## Sc2VAsO8 (I-4), +1% uniaxial strain along [001]
TASK results
remark: doubtful: the differences between the cells may be largely numerical noise or rounding
electron effective mass m*: 3.37 m0

## LaIrAs (I41md), -4.5% uniaxial strain along [100]
MACE-MPA-0 (machine-learned potential) results
strain energy per atom: 10.61 meV atom⁻¹
uniaxial stress (tension positive): -3.420 GPa

## Al₂Ag₂STe₃ (Pc, monoclinic), P1-type order, 42% pairs of dissimilar atoms
PBEsol+D3(BJ) results
remark: doubtful: it includes the strain energy of another functional's geometry
formation energy per atom: -0.29 eV per atom

## Sn₈Fe (P6̄2m, hexagonal)
r2SCAN meta-GGA results
mean atomic volume: 25.1 Å³/atom

## Pd₂Co₃Fe₃ (P4mm, tetragonal), at 6 GPa
GGA-PBEsol results
electronic density of states near the Fermi level (within about 0.2 eV): 0.686 states/eV per atom
spin polarisation in the vicinity of the Fermi level: -54.63 %
largest on-site spin moment: 2.815 Bohr magnetons

## Be₃MgGe₄P₈ (C2, monoclinic), -1.5% (001) biaxial strain
GLLB-SC results
calculated bandgap energy: 1.57 eV

## C₄H₁₂I₄N₂ (P1̄, triclinic), at 3 GPa
HSE06+D3 results
calculated bandgap energy: 2.64 eV

## SOI₂ (P2₁/m, monoclinic)
r2SCAN+D3(BJ) results
d_avg (I site to first-shell neighbours): 2.556 Å